First-principles data

ThTe2I2 (P-1) was studied in r²SCAN, averaged at 300 K, where its ⟨m_h*⟩ equals 1.92 m_e.
Within r²SCAN+rVV10, averaged at 300 K, BeCN₂ (P1, No. 1) is found to have a ⟨m_h*⟩ of 1.32 m_e.
Within r²SCAN, averaged at 300 K, the thallium chromium fluoride TlCrF₄ (P4/mmm, No. 123) is found to have a ⟨m_h*⟩ of 13.50 m_e.
CaGeTe₂ (R3̄m, No. 166) was studied in r²SCAN+rVV10, averaged at 300 K, where its ⟨m_h*⟩ equals 0.84 m_e.
α-SrCN₂ was studied in r²SCAN, averaged at 300 K, where its ⟨m_h*⟩ equals 1.55 m_e.
Within r²SCAN+rVV10, averaged at 300 K, the barium silver selenide BaAg₂Se₂ (P3̄m1, No. 164) is found to have a ⟨m_h*⟩ of 0.64 m_e.
CsCu2Cl3 (Cmcm) was studied in r²SCAN+rVV10, averaged at 300 K, where its ⟨m_h*⟩ equals 16.65 m_e.
Within r²SCAN, averaged at 300 K, Tl5S2I (I4/mcm) is found to have a ⟨m_h*⟩ of 0.47 m_e.
the lithium platinum oxide Li₈PtO₆ (R3̄, No. 148) was studied in r²SCAN, averaged at 300 K, where its ⟨m_h*⟩ equals 2.84 m_e.
Within r²SCAN, averaged at 300 K, BaSb₂O₆ (P3̄1m, No. 162) is found to have a ⟨m_h*⟩ of 4.28 m_e.
BaTeO₃ (P2₁/m, No. 11) was studied in r²SCAN, averaged at 300 K, where its ⟨m_h*⟩ equals 1.67 m_e.
Within r²SCAN+rVV10, averaged at 300 K, orthorhombic ZnSnN₂ (Pna2₁, No. 33) is found to have a ⟨m_h*⟩ of 1.31 m_e.